DFT results

the aqueous oxidation of the Si-H bond of Si-H at a corner of a ten-atom cage cut from silicon and capped with H, as on a (111) face (a cluster model of silicon) by H2O2 with HCl, 3 further explicit waters, etchant at 1 mol/L, its parts already together, one-step oxidation by ωB97M-V/SMD//B3LYP-D4 (remark: this method missed its lab check; probably too high, as this functional overestimates saddles with a long O-O bond) => electronic energy of the transition state relative to the separated reactants (Si-O forms, H-O forms, Si-H breaks, O-O breaks and 2 H transfers) 96.2 kJ/mol
wet-etch step in which water cleaves the Ti-O bond of TiF3-OSi(OH)3 (cluster model of Ti silicate), 3 further explicit waters, in pure water, hydrolysis by ωB97M-V/SMD//B3LYP-D4 (remark: this method missed its lab check; no saddle was found, so a constrained structure stands in for it; includes the metal's uptake of water; the metal may hold too few waters; forms with a further bridge, which can be much lower, were left out) => electronic barrier to Ti–O bond scission measured from the separated reactants -60.5 kJ/mol